Calculated properties

* baddeleyite (ZrO2), Mg–C defect pair (Mg_Zr–C_O), charge 0, spin 1, on the O site with 3 Zr at a mean 2.09 Å, about C1 symmetry, nucleus: O with 1 C at 1.32 Å, 1 Mg at 2.16 Å and 2 Zr at 2.21 to 2.75 Å, 1.32 Å from the atom with the most spin: hybrid DFT (HSE06) spin-up minus spin-down p occupation in the atom's PAW sphere 0.208 electrons
* gaseous BCl2(PH3), name: dichloro(phosphine)boron: binary-encounter-Bethe (BEB) theory on G0W0 levels//ωB97X-D3(BJ) (remark: not checked against measurements) electron energy at the peak of the ionisation cross section 64 eV